First-principles data

SnAl₂O₄F₂ (Pnma, No. 62); r2SCAN; ΔEf: -2.9 eV per atom
PtCo₃La₈ (P1, No. 1); r2SCAN; ΔEf: -0.2 eV per atom